Simulation summary

Compound & Space group & System & Functional & Remark & Work function [eV] & observed \\
\hline
CoNiB(010) & Ima2 & slab thickness = 9.8 Å & DFT-PBEsol & - & 4.40 & - \\
TaRu$_{2}$Al(110) & P4/mmm & slab thickness = 8.7 Å & DFT-r2SCAN & - & 4.70 & - \\
WMoSi4 & C2/m & (100) surface, 11.7 Å film & DFT-PBE & - & 4.53 & - \\
alpha-WSi$_{2}$(001) & - & slab thickness = 15.7 Å & DFT-PBE & - & 4.55 & WSi2 (I4/mmm): work function 4.7 eV (300 K) \\
PdNiGe$_{2}$(010) & Pmc2$_{1}$ & slab thickness = 17.8 Å & DFT-PBE & - & 4.26 & - \\
rock salt ScN(001) & - & slab thickness = 13.5 Å & DFT-PBEsol & - & 3.33 & - \\
ScGa & Pm-3m & (110) surface, 9.5 Å film & DFT-r2SCAN & - & 3.79 & - \\
hcp Cs(0001) & - & slab thickness = 8.8 Å & DFT (LDA) & - & 2.25 & Cs (A2 (bcc), Im-3m): work function 1.94 eV (photoelectric) \\
Ta3Ge4Si2 & C2 & (001) surface, 6.7 Å film & DFT-r2SCAN & - & 4.31 & - \\
MoSnSi(0001) & P3$_{2}$12 & slab thickness = 9.3 Å & DFT-PBEsol & - & 4.36 & - \\
Na$_{3}$Bi(110) & Fm$\bar{3}$m & slab thickness = 10.7 Å & DFT-PBE & - & 3.32 & - \\
Hf2Pd & I4/mmm & (100) surface, 8.2 Å film & BLYP & - & 2.86 & - \\
PdNiSi$_{2}$(100) & P2$_{1}$ & slab thickness = 9.0 Å & DFT (LDA) & - & 5.05 & - \\
Fe$_{2}$CoNi(110) & P4/mmm & slab thickness = 8.1 Å & DFT-PBEsol & - & 4.88 & - \\
W(110) & - & slab thickness = 9.0 Å & revPBE & - & 4.46 & work function 5.3 eV (single crystal, (110) face, approximate consensus of macroscopic specimens) \\
PTaC$_{2}$ & - & 2D slab & optB88-vdW & doubtful & 5.84 & - \\
NiAgCu$_{2}$(010) & P2$_{1}$/m & slab thickness = 7.9 Å & BLYP & - & 4.12 & - \\
TaNbC$_{2}$(110) & P4/mmm & slab thickness = 8.9 Å & DFT-PBEsol & - & 3.60 & - \\
Fe & Fm-3m & (110) surface, 4.8 Å film & DFT-PBEsol & doubtful & 4.66 & Fe (phase not stated): work function 4.5 eV (single crystal, (110) face, stepped surface) \\
Cu2As & P4/nmm & (100) surface, 9.4 Å film & r2SCAN+rVV10 & - & 4.97 & - \\
PtSeTe(010) & Cm & slab thickness = 7.8 Å & rev-vdW-DF2 & - & 4.96 & - \\
InSn(010) & C2/m & slab thickness = 4.9 Å & optB88-vdW & - & 4.30 & - \\
LaGeSn(100) & I$\bar{4}$m2 & slab thickness = 6.5 Å & DFT-PBE & - & 3.16 & - \\
Li$_{2}$AgGe(110) & Fm$\bar{3}$m & slab thickness = 6.6 Å & DFT (LDA) & - & 3.83 & - \\